Computed values

rev-vdW-DF2 on r²SCAN+rVV10 geometries predicts that one Re atom on free-standing monolayer 1T-PtS2 with two S vacancies, one in each face and as close as they can be (remark: not checked against measurements; may not be converged; the empty opening is metastable; a lower state that displaces an atom of the sheet isn't counted) has a through-plane migration barrier across the sheet from the deepest site of 1.47 eV.

HSE06+rVV10 on r²SCAN+rVV10 geometries gives single rhenium adatom on suspended monolayer SnS2 (1T polytype) without defects (remark: not checked against measurements; a lower state that displaces an atom of the sheet isn't counted) a through-plane migration barrier across the sheet from the deepest site of 1.70 eV.

HSE06-D3(BJ) on r²SCAN+rVV10 geometries predicts that one O atom on free-standing graphene with a divacancy whose 4 rim atoms each carry one H (remark: r2SCAN+rVV10 missed the one such barrier measured; only between two bound sites, not for getting free; a lower state that displaces an atom of the sheet isn't counted; partly strain, at r2SCAN+rVV10's lattice constant) has an activation energy for passage through the sheet from the lowest-energy site of 1.51 eV.